SiTi (Pnma), interstitial S diffusion, ∥ [010] (fastest axis), P_S<sub>2</sub> = 1 bar, hypothetical dilute solid solution with no compound formed | RPBE + harmonic transition-state theory on rescaled r²SCAN geometries and vibrations (remark: not checked against measurements) | log10 of the permeability in atoms/(m s) (100 °C) -35.5 | log10 of the permeability in atoms/(m s) (400 °C) -12.0 | log10 of the permeability in atoms/(m s) (800 °C) -1.1